Calculated properties

According to GW (G0W0 from PBEsol), AgGaP2Se5S (P1) has a calculated bandgap of 1.5 eV.
At the DFT (r2SCAN) level, In4AlAs5 (Imm2) shows an average volume per atom of 27 Å³/atom.
According to PET-OMAD-S (machine-learned potential), Mg2Ga3AlO8 (R3m) ((0001) plane strained biaxially by -2.25%) has a directionally averaged lattice thermal conductivity κL at 300 K of 19.76 W/m·K, a 300 K lattice thermal conductivity (LTC) transverse to the c axis of 18.80 W/m·K, a lattice thermal conductivity κL along c at 300 K of 21.69 W/m·K and an orientation-averaged phonon thermal conductivity at 300 K for isotopically pure material of 20.05 W/m·K.
According to rVV10, Bi4Te4SeS (P2/m) has a frequency of the lowest Γ-point optical mode (negative values denote imaginary frequencies) of 35.14 cm⁻¹.
At the DFT (r2SCAN) level, Mg4HgTe5 (R3m) shows a ρ_calc of 4.553 g cm⁻³, a mean distance to the closest neighbouring atom of 2.805 angstrom, a lattice parameter a of 4.594 angstrom, a cell length c of 56.03 angstrom and an average distance from the Mg site to its 4 nearest neighbors of 2.803 angstrom.
According to DFT (r2SCAN), InMoO4F (C2/m) (-1.5% uniaxial strain along [001]) has a lattice parameter a of 9.135 angstrom, a b lattice parameter of 7.113 angstrom, a ρ_calc of 4.117 g cm⁻³, a mean distance to the closest neighbouring atom of 1.858 angstrom, a shortest F–neighbor distance in the first coordination shell of 2.101 angstrom and a longest center-to-vertex distance in the F coordination polyhedron of 2.125 angstrom.
At the DFT (r2SCAN) level, MgZnIn4O8 (F-43m) ([111] axis strained uniaxially by -0.75%) (remark: without LO-TO splitting) shows a highest-frequency Γ mode without LO–TO splitting of 599 cm⁻¹.
At the DFT-LDA level, K2PbSnBi2 (P3m1) shows an average volume per atom of 36 Å³/atom.
According to DFT (r2SCAN), Ca3BSbO3 (P63/mmc) (remark: without LO-TO splitting) has a highest-frequency Γ mode without LO–TO splitting of 1275 cm⁻¹.
At the HISS+SOC level, cubic tungstia (shear strain of +2.25% between the [001] and [110] directions) (remark: without LO-TO splitting) shows a highest-frequency Γ mode without LO–TO splitting of 616 cm⁻¹.
At the v2-sregTM level, V2CrFe (Fm-3m) shows an electronic density of states near the Fermi level (within about 0.2 eV) of 0.397 states/eV per atom and a mean Fermi speed of 3.057 10⁵ m/s.
According to MACE-MPA-0 (machine-learned potential), Cs3PS3 (R3m) ([1-100] axis strained uniaxially by +1.5%) has an average volume per atom of 36 Å³/atom.